DFT results

LDA run on beta-silicon nitride [P63/m] (remark: doubtful: it includes the strain energy of another functional's geometry) finished: energy relative to the I-43d structure = -79.24 meV/atom